{"compound": "Ca2CdIBr5", "space_group": "Cm", "system": "[010] axis strained uniaxially by +1.2%", "method": "r2SCAN+D3(BJ)", "frequency of the lowest Γ-point optical mode (negative values denote imaginary frequencies) [1/cm]": 31.90}
{"compound": "SnGe2Sb2Te6", "space_group": "R3m", "method": "r2SCAN+rVV10", "frequency of the lowest Γ-point optical mode (negative values denote imaginary frequencies) [1/cm]": 24.85}
{"compound": "ordered CuIn0.5Ga0.5TeSe", "space_group": "Fmm2", "method": "PBEsol", "frequency of the lowest Γ-point optical mode (negative values denote imaginary frequencies) [1/cm]": 49.47}
{"compound": "Cs2Na2ZrS3Se", "space_group": "P1", "method": "r2SCAN", "frequency of the lowest Γ-point optical mode (negative values denote imaginary frequencies) [1/cm]": 29.88, "direction-averaged optical dielectric constant": 3.027, "direction-averaged n(0)": 1.740}
{"compound": "NbAl5", "space_group": "R-3c", "method": "PBEsol", "frequency of the lowest Γ-point optical mode (negative values denote imaginary frequencies) [1/cm]": 136.1, "phonon-limited basal-plane resistivity at room temperature [μΩ cm]": 15.67, "phonon-limited electrical resistivity ρc at room temperature [μΩ cm]": 12.42, "λep": 0.177, "electronic mean free path at room temperature [nm]": 17.14}
{"compound": "magnesium zinc aluminum oxide MgZn2Al2O6", "space_group": "R3m", "method": "SevenNet-l3i5 (machine-learned potential)", "frequency of the lowest Γ-point optical mode (negative values denote imaginary frequencies) [1/cm]": 71.92}
{"compound": "ordered Cs0.5Rb0.5K2TeH", "space_group": "I4/mmm", "system": "[110] axis strained uniaxially by -3%", "method": "PBEsol", "frequency of the lowest Γ-point optical mode (negative values denote imaginary frequencies) [1/cm]": -25.18, "direction-averaged optical dielectric constant": 4.101, "direction-averaged n(0)": 2.025}
{"compound": "intermetallic Pd3Au", "space_group": "I4/mmm", "method": "SevenNet-0 (machine-learned potential)", "frequency of the lowest Γ-point optical mode (negative values denote imaginary frequencies) [1/cm]": 88.05}
{"compound": "ZrPt3Si2", "space_group": "P6/mmm", "method": "HSE06", "frequency of the lowest Γ-point optical mode (negative values denote imaginary frequencies) [1/cm]": -78.44}
{"compound": "Si3Se4", "space_group": "Pbam", "method": "PET-MAD-S 1.6 (machine-learned potential)", "frequency of the lowest Γ-point optical mode (negative values denote imaginary frequencies) [1/cm]": 30.12}
{"compound": "ordered In0.2Ga0.8P0.2As0.8", "space_group": "R3m", "system": "biaxial ε∥ = +0.75%, (0001) plane", "method": "PET-OMAD-S+D3(BJ) (machine-learned potential)", "frequency of the lowest Γ-point optical mode (negative values denote imaginary frequencies) [1/cm]": 33.43}
{"compound": "niobium molybdenum silicide NbMoSi2", "space_group": "P3m1", "method": "PBEsol", "frequency of the lowest Γ-point optical mode (negative values denote imaginary frequencies) [1/cm]": 107.4}
{"compound": "AsVO4", "space_group": "I41/amd", "method": "PET-OMAD-S (machine-learned potential)", "frequency of the lowest Γ-point optical mode (negative values denote imaginary frequencies) [1/cm]": -228.8}
{"compound": "La2Ru3Co", "space_group": "R-3m", "method": "PBEsol", "frequency of the lowest Γ-point optical mode (negative values denote imaginary frequencies) [1/cm]": 47.78}
{"compound": "rubidium yttrium scandium selenide Rb2YScSe4", "space_group": "P2/m", "system": "[001] axis strained uniaxially by +2.4%", "method": "r2SCAN", "frequency of the lowest Γ-point optical mode (negative values denote imaginary frequencies) [1/cm]": 59.72, "direction-averaged optical dielectric constant": 5.270, "direction-averaged n(0)": 2.296}
{"compound": "lead tin selenide PbSn3Se4", "space_group": "Cmmm", "method": "r2SCAN", "frequency of the lowest Γ-point optical mode (negative values denote imaginary frequencies) [1/cm]": -61.45}